Calculated properties

Formula  Symmetry  System  Method  Remark  Result
glassy InGaZnO4  -  Ga atom (bonded to 4 O; 2.50 Å from the defect) at an O vacancy holding one H (charge -1; as H on metal; the missing O was bonded to 1 In, 1 Ga and 1 Zn; nearest metals Zn at 2.0 Å, In at 2.1 Å, Ga at 2.2 Å, Ga at 2.6 Å and Ga at 2.9 Å)  HSE06 on r2SCAN geometries  such values missed their lab check; a learned potential made the glass; it may ionize in a larger cell; metals trap two of the electrons, and in HSE06 such forms are almost never as stable as charge +1  quadrupole coupling C_Q of ⁷¹Ga -18.0 MHz
α-cristobalite SiO2(101) with 4.9 single silanols per nm²  -  reaction O-Sn(NMe2)3* + NH3 → O-Sn(NH2)(NMe2)2* + HNMe2 (co-reactant's ligand exchange; following O-H* + Sn(NMe2)4 → O-Sn(NMe2)3* + HNMe2; the grafted Sn is bonded to one O of the surface), 1.63 nm² cell  transition-state theory on RPBE//r2SCAN+rVV10  r2SCAN+rVV10 missed its lab check on barriers; the products lie above the transition state  log10 of the rate of crossing the barrier in s⁻¹ (from the gas at 1 Torr, per free site, 100 °C) -5.2; log10 of the rate of crossing the barrier in s⁻¹ (from the gas at 1 Torr, per free site, 200 °C) -3.9; log10 of the rate of crossing the barrier in s⁻¹ (from the gas at 1 Torr, per free site, 300 °C) -3.0; log10 of the rate of crossing the barrier in s⁻¹ (from the gas at 1 Torr, per free site, 400 °C) -2.4; log10 of the rate constant of crossing the barrier in s⁻¹ (from the adsorbed state, 100 °C) 1.7; log10 of the rate constant of crossing the barrier in s⁻¹ (from the adsorbed state, 200 °C) 3.8
loss of one H atom from adsorbed HCO to the Ru(10-15) surface, leaving CO* and H*  -  -  harmonic transition-state theory on RPBE//rev-vdW-DF2  -  log10 of the backward rate constant in s⁻¹ (300 °C, per site at unit coverages) 5.6
monoclinic hafnia  P2_1/c  interstitial N (N_i), charge state 0, total spin 1/2, approximate point group C1  HSE06  -  net spin on all the Hf atoms -0.01 electrons; net spin on all the N atoms 0.71 electrons; net spin on all the O atoms 0.30 electrons
electron-induced loss of a singly charged fluorine cation from gas-phase SbHF2 leaving neutral SbHF and 2 free electrons  -  -  PBE0-D3(BJ)//ωB97X-D3(BJ)  not checked against measurements  thermochemical threshold energy at 0 K 21.93 eV
oxygen vacancy with incorporated fluorine near the interface between amorphous SiO2 and the amorphous InGaZnO4 beneath it  -  at a depth of 6.3 Å in amorphous InGaZnO4 from interface 2  HSE06  one site in one model; shallow levels aren't counted  stable charge across the gap of amorphous InGaZnO4 1 e
MoHCp2 adsorbed on Mo(110)  -  -  rev-vdW-DF2  this method missed its lab check  formation energy (against Mo(s), CH4(g) and H2(g)) 7.68 eV
the reaction CH3C(O)CC(CH3)O* → CH3CCC(CH3)O* + O* on Al/Rh-terminated RhAl(110)  -  -  rev-vdW-DF2  this method missed its lab check  activation barrier from the adsorbed reactant 0.72 eV
(2×1)-reconstructed Si(100) surface with each dimer atom capped by one H  -  C atom (bonded to 2 H, and to 2 Si of the surface) of intact adsorbed CH2, adsorption density 0.85 nm⁻²  HSE06 ΔSCF on r2SCAN+rVV10 geometries  not checked against measurements; at best metastable, as a reacted form is lower; a bond of the surface opens  core-level C 1s binding-energy shift (relative to C bonded to 4 H in gaseous CH4) -3.34 eV
Σ73 (981)[-111] symmetric tilt grain boundary in bcc W  -  -  r²SCAN  -  shortest W-W distance 2.48 Å
amorphous In-Zn oxide (In:Zn = 1:1)  -  O atom (bonded to 2 In and 2 Zn; 2.80 Å from the defect) at interstitial H (charge +1; as a hydroxyl; nearest metals Zn at 2.2 Å, Zn at 2.3 Å, In at 2.4 Å, Zn at 2.8 Å and In at 2.9 Å)  HSE06 on r2SCAN geometries  such values missed their lab check; a learned potential made the glass  quadrupole coupling C_Q of ¹⁷O 3.62 MHz